* aluminum vacancy with 2 incorporated hydrogen atoms near the interface of amorphous Al₂O₃ on amorphous InGaZnO₄, within non-crystalline Al₂O₃, 1.8 Å from interface no. 1: DFT-HSE06 (remark: one site in one model) net spin moment (charge state -1) 0.00 μB
* reaction Ni(PF3)* → Ni* + PF3* on Ni-terminated δ-Ni2Si(100) (axes b < a < c) precovered with 8.6 SiCl per nm², in-plane cell area 1.05 nm²: RPBE//rev-vdW-DF2 (remark: the layer rearranges into a lower form than its reference; the layer has a lower arrangement that the search missed; the layer rearranges into a higher form than its reference, and a lower one may exist) reverse activation barrier from the separately adsorbed products 1.15 eV
* HCOO adsorbed on (211)-oriented iridium after prior adsorption of 1.6 C₅H₅ groups per nm², in-plane cell area 1.82 nm²: RPBE//rev-vdW-DF2 (remark: the same calculation in rev-vdW-DF2 missed its lab check on clean surfaces) formation energy (against H2O(g), CH4(g) and H2(g)) 1.24 eV
* intermediate (IM) formed from BCl₃ and GeH₂ en route to the insertion product BCl₂GeH₂Cl in the gas phase, singlet, containing both reactant and product bonds, off the reaction pathway: PBE0-D3(BJ)//ωB97X-D3(BJ) (remark: not checked against measurements) enthalpy at 298 K relative to the separated reactants -86.5 kJ/mol
* rhombohedral perovskite LaAlO3, Bi-for-Al substitution: DD-RSH-CAM (remark: a further charge may be stable) highest stable charge 2 e, lowest stable charge 0.00 e
* amorphous In-Ga-Zn oxide (In:Ga:Zn = 10:1:1), O atom (of those within 4 Å) whose 1s level changes most at an O vacancy holding one H (charge -1; with two electrons trapped on metals): HSE06 ΔSCF on r²SCAN geometries (remark: not checked against measurements; a learned potential made the glass; without the cell's charged background, about 0.2 eV higher per unit of positive charge; most sites may ionize in a larger cell; some sites aren't minima in HSE06; some sites include a lasting rearrangement of the glass; most sites are probably less stable than at charge +1) core-level O 1s binding-energy shift (relative to its element's mean in the defect-free film, mean over 23 sites) -0.16 eV, core-level O 1s binding-energy shift (relative to its element's mean in the defect-free film, lowest of 23 sites) -0.80 eV, core-level O 1s binding-energy shift (relative to its element's mean in the defect-free film, highest of 23 sites) 0.60 eV, core-level O 1s binding-energy shift (relative to its element's mean in the defect-free film, mean over the 4 sites where it's bonded to 2 In and 1 Ga) -0.02 eV, core-level O 1s binding-energy shift (relative to its element's mean in the defect-free film, mean over the 4 sites where it's bonded to 2 In and 1 Zn) -0.57 eV, core-level O 1s binding-energy shift (relative to its element's mean in the defect-free film, mean over the 4 sites where it's bonded to 3 In) -0.25 eV
* a-In-Ga-O (cation ratio In:Ga = 2:1), In atom (with a share of the trapped electrons; neighbours O at 2.09, 2.14, 2.22 and 2.40 Å; nearest metal In at 2.76 Å; 2.55 Å from the defect) at interstitial H (charge -1; as a hydroxyl; nearest metals Ga at 2.5 Å, In at 2.5 Å, In at 2.9 Å, In at 2.9 Å and Ga at 2.9 Å): DFT-r2SCAN (remark: a learned potential made the glass; metals trap two of the electrons, and in HSE06 such forms are almost never as stable as charge +1; includes a lasting rearrangement of the glass) gain of s electrons in the atom's sphere (relative to the same atom without the defect) 0.10
* monoclinic HfO2 (space group P21/c), C on O's site next to Ti on Hf's site, charge -1, spin 1/2, on the O site with 4 Hf at a mean 2.20 Å, about C1 symmetry, nucleus: O with 3 Hf at 2.09 to 2.22 Å and 1 Ti at 2.36 Å, 2.64 Å from the atom with the most spin: DFT-HSE06 (remark: this charge is never the stable one) isotropic ¹⁷O hyperfine coupling a -14.9 MHz, axial ¹⁷O hyperfine coupling b (A∥ = a + 2b) -3.93 MHz, quadrupole coupling eQVzz/h of ¹⁷O -1.08 MHz, field-gradient asymmetry η 0.47, net spin on the atom (in its Voronoi cell) 0.025 electrons, net s spin on the atom (in its PAW sphere) 0.002 electrons
* GaAs(110) with one OH adsorbed at each top-layer Ga site and one H at each top-layer As site, W atom (in F5W; bonded to 5 F, and to O of the surface) of the adsorbed product of the step O-H* + WF6 → O-WF5* + HF, areal coverage of 0.74 per square nanometer: PBEsol ΔSCF on r²SCAN+rVV10 geometries (remark: not checked against measurements; the surface is metastable, as it has a lower form; the product may have lower forms; less sure, as electrons probably drifted into a level that the hole pulls down; less sure for a transition metal in a compound) core-level W 4f7/2 binding-energy shift (relative to W bonded to 6 F in gaseous WF6) -4.64 eV
* diffusion of the interstitial H along the coincidence interface of Al-terminated θ-CuAl2(001) with O-terminated α-quartz SiO2(0001), domain-matched at 3:5 surface unit cells, 15° twist, SiO₂ carrying strains of 3.5% and -0.4%: DFT-r2SCAN (remark: this method missed its lab check; an idealized interface) migration barrier (along [010]) 1.03 eV, migration barrier (along [-100]) 1.03 eV, migration barrier in the easiest direction minus the bulk's 0.94 eV, migration barrier in the easiest direction minus the bulk's, plus the segregation energy 0.20 eV
* Ga₂O₃ in the amorphous state, O atom (neighbours Ga at 1.84 Å (which has 5 O), Ga at 1.93 Å (5 O), Ga at 1.94 Å (5 O)), no defects, quench #5, broadening = 1 eV, energy calibrated to expt. ZnO peak: r²SCAN with a full core hole (remark: not checked against measurements; a learned potential made the glass) peak cross-section of the O K-edge absorption (1st of 4 peaks) 1.09 Mb, peak cross-section of the O K-edge absorption (2nd of 4 peaks) 0.64 Mb, peak cross-section of the O K-edge absorption (3rd of 4 peaks) 0.80 Mb, peak cross-section of the O K-edge absorption (4th of 4 peaks) 0.63 Mb
* unsupported w-ZnO(0001) film (P6_3mc, 6 cation layers), 2×2 surface unit cell, area 36 Å², 3 F⁻ added to the positively charged face and an equal number of H⁺ to the negatively charged face: PBEsol on r²SCAN+rVV10 geometries (remark: not checked against measurements; unsure, as the film's gap is nearly or fully closed in r2SCAN+rVV10; includes the effect of the field from its faces' net charge) excess energy per surface area (mean of both faces, relative to the crystal and free HF at 0 K) 0.574 J/m², energy relative to the bulk wurtzite (P63mc) phase and free HF at 0 K 108.0 meV per cation
* amorphous In-Ga oxide (In:Ga = 1:2), O atom (bonded to 3 Ga; 3.01 Å from the defect) at interstitial H (charge +1; as a hydroxyl; nearest metals Ga at 2.5 Å, Ga at 2.7 Å, Ga at 2.7 Å, In at 2.7 Å and Ga at 3.3 Å): DFT-r2SCAN (remark: such values missed their lab check; a learned potential made the glass) quadrupole coupling C_Q of ¹⁷O 4.47 MHz, field-gradient asymmetry η 0.51
* gas-phase conversion of BCl₂OH to BCl(OH)₂ via protonolysis by H₂O with release of HCl: CCSD(T)//ωB97X-D3(BJ) reaction enthalpy at 298 K -50.5 kJ/mol
* gaseous YCl3(NH3), name: amminetrichloroyttrium: binary-encounter-Bethe (BEB) theory on G0W0 levels//ωB97X-D3(BJ) (remark: not checked against measurements) peak total electron-impact ionization cross section 18.0 Å², electron energy at the peak of the ionization cross section 68 eV
* Al–Sb bond cleavage in AlCl₂(H₂O)-SbH₂ (a cluster model of AlSb) by HBr in aqueous solution, 3 more waters included explicitly, 1 mol dm⁻³ etchant with its components already associated, proceeds directly with no adduct: LC-ωPBE-D3(BJ)/SMD//B3LYP-D4 (remark: this method missed its lab check; the metal has fewer neighbors than in many solids, so may react far more easily than its film; the metal may hold too few waters; ωB97M-V's barriers on metals are below measured ones) Gibbs energy barrier at 25 °C (largest rise from the reactants or any minimum reached first) 47.6 kJ/mol, log10 of the Eyring rate per bond in s⁻¹ (25 °C, 1 mol/L of preassociated etchant) 4.5